Si(111), with one H on each top Si atom, ordered monolayer of the alkyne C10H18 (Si-H* + R-C≡CH → Si-CH=CHR*, R = octyl), 3.13 molecules per nm², 2 per cell by rev-vdW-DF2 (remark: this kind of calculation missed its lab check; such tilts were far too large) => average tail tilt angle from the surface normal 55.5 °
clean anatase TiO2(101) surface, ordered monolayer of the carboxylic acid C7H6O2 (R-COOH → RCOO* + H*, R = phenyl, H* on a surface anion), packing density 5.17 molecules/nm², 2 per supercell by rev-vdW-DF2 (remark: this kind of calculation missed its lab check; such tilts were far too large; protons moved, so the layer isn't quite the equation's product) => average tail tilt angle from the surface normal 15 °
bare Cu2O(111), ordered monolayer of the carboxylic acid C12H24O3 (R-COOH → RCOO* + H*, R = 11-hydroxyundecyl, H* on a surface anion), 4.84 molecules per nm², 3 per cell by rev-vdW-DF2 (remark: this kind of calculation missed its lab check; such tilts were far too large; a non-stoichiometric surface may be more stable; not every molecule is bonded to the surface; protons moved, so the layer isn't quite the equation's product; includes a rearrangement of the surface) => average tail tilt angle from the surface normal 33.7 °
unmodified silver (111), ordered monolayer of the carboxylic acid C9H18O2 (R-COOH → RCOO* + ½ H2, R = octyl), packing density 3.97 molecules/nm², 2 per supercell by rev-vdW-DF2 (remark: this kind of calculation missed its lab check; such tilts were far too large) => average tail tilt angle from the surface normal 46 °
unfunctionalized GaN(10-10), ordered monolayer of the thiol C8H18S (R-SH → RS* + H*, R = octyl, H* on a surface anion), packing density 4.06 molecules/nm², 2 per supercell by rev-vdW-DF2 (remark: this kind of calculation missed its lab check; such tilts were far too large) => average tail tilt angle from the surface normal 45.5 °
unmodified tantalum (110), ordered monolayer of the thiol C6H6S (R-SH → RS* + ½ H2, R = phenyl), packing density 5.21 molecules/nm², 2 per supercell by rev-vdW-DF2 (remark: this kind of calculation missed its lab check; such tilts were far too large) => average tail tilt angle from the surface normal 12.5 °
unfunctionalized TiN(100), ordered monolayer of the phosphonic acid C4H11O3P (R-PO(OH)2 → RPO3* + H2, R = butyl), packing density 4.48 molecules/nm², 2 per supercell by rev-vdW-DF2 (remark: this kind of calculation missed its lab check; such tilts were far too large) => average tail tilt angle from the surface normal 41.5 °
hydroxylated α-Al2O3(0001) (15.3 bridging OH/nm²), ordered monolayer of the silanetriol C11H26O3Si (O-H* + R-Si(OH)3 → O-Si(OH)2R* + H2O, R = undecyl), packing density 3.41 molecules/nm², 2 per supercell by rev-vdW-DF2 (remark: this kind of calculation missed its lab check; such tilts were far too large; the silanes aren't cross-linked) => average tail tilt angle from the surface normal 49 °
bare Ru(0001), ordered monolayer of the thiol C12H26S (R-SH → RS* + ½ H2, R = dodecyl), 4.54 molecules per nm², 2 per cell by rev-vdW-DF2 (remark: this kind of calculation missed its lab check; such tilts were far too large) => average tail tilt angle from the surface normal 39.5 °
unmodified cobalt (0001), ordered monolayer of the carboxylic acid C9H18O2 (R-COOH → RCOO* + ½ H2, R = octyl), packing density 5.44 molecules/nm², 2 per supercell by rev-vdW-DF2 (remark: this kind of calculation missed its lab check; such tilts were far too large) => average tail tilt angle from the surface normal 23 °
OH-terminated α-quartz SiO2(0001) with 9.7 geminal OH groups per nm², ordered monolayer of the silanetriol C6H8O3Si (O-H* + R-Si(OH)3 → O-Si(OH)2R* + H2O, R = phenyl), packing density 3.25 molecules/nm², 2 per supercell by rev-vdW-DF2 (remark: this kind of calculation missed its lab check; such tilts were far too large; the silanes aren't cross-linked) => average tail tilt angle from the surface normal 33.5 °
unmodified molybdenum (110), ordered monolayer of the thiol C6H6S (R-SH → RS* + ½ H2, R = phenyl), packing density 4.09 molecules/nm², 2 per supercell by rev-vdW-DF2 (remark: this kind of calculation missed its lab check; such tilts were far too large) => average tail tilt angle from the surface normal 9 °
bare Cu(100), ordered monolayer of the thiol C4H10S (R-SH → RS* + ½ H2, R = butyl), 5.26 molecules per nm², 2 per cell by rev-vdW-DF2 (remark: this kind of calculation missed its lab check; without the metal adatoms that real thiolates bind; such tilts were far too large) => average tail tilt angle from the surface normal 32 °
bare (-111) surface of the monoclinic polymorph of HfO2, ordered monolayer of the thiol C11H22S (R-SH → RS* + H*, R = undec-10-enyl, H* on a surface anion), packing density 4.58 molecules/nm², 2 per supercell by rev-vdW-DF2 (remark: this kind of calculation missed its lab check; such tilts were far too large; protons moved, so the layer isn't quite the equation's product) => average tail tilt angle from the surface normal 41 °
unfunctionalized AlN(10-10), ordered monolayer of the thiol C18H38S (R-SH → RS* + H*, R = octadecyl, H* on a surface anion), packing density 4.32 molecules/nm², 2 per supercell by rev-vdW-DF2 (remark: this kind of calculation missed its lab check; such tilts were far too large) => average tail tilt angle from the surface normal 40 °
bare monoclinic WO3(001), ordered monolayer of the thiol C11H22S (R-SH → RS* + H*, R = undec-10-enyl, H* on a surface anion), 3.69 molecules per nm², 2 per cell by rev-vdW-DF2 (remark: this kind of calculation missed its lab check; such tilts were far too large; protons moved, so the layer isn't quite the equation's product) => average tail tilt angle from the surface normal 48.5 °
unmodified gold (111), ordered monolayer of the thiol C6HF5S (R-SH → RS* + ½ H2, R = pentafluorophenyl), packing density 3.92 molecules/nm², 2 per supercell by rev-vdW-DF2 (remark: this kind of calculation missed its lab check; without the metal adatoms that real thiolates bind; such tilts were far too large; without the herringbone reconstruction) => average tail tilt angle from the surface normal 28 °
unmodified tungsten (110), ordered monolayer of the carboxylic acid C12H24O3 (R-COOH → RCOO* + ½ H2, R = 11-hydroxyundecyl), packing density 4.04 molecules/nm², 2 per supercell by rev-vdW-DF2 (remark: this kind of calculation missed its lab check; such tilts were far too large) => average tail tilt angle from the surface normal 47.5 °
bare (-111) surface of the monoclinic polymorph of ZrO2, ordered monolayer of the thiol C4H10S (R-SH → RS* + H*, R = butyl, H* on a surface anion), packing density 4.51 molecules/nm², 2 per supercell by rev-vdW-DF2 (remark: this kind of calculation missed its lab check; such tilts were far too large; protons moved, so the layer isn't quite the equation's product) => average tail tilt angle from the surface normal 34 °
β-Si3N4(0001) (6.0 OH/nm², 6.0 NH/nm²), ordered monolayer of the silanetriol C18H40O3Si (O-H* + R-Si(OH)3 → O-Si(OH)2R* + H2O, R = octadecyl), packing density 4 molecules/nm², 2 per supercell by rev-vdW-DF2 (remark: this kind of calculation missed its lab check; such tilts were far too large; the silanes aren't cross-linked) => average tail tilt angle from the surface normal 44 °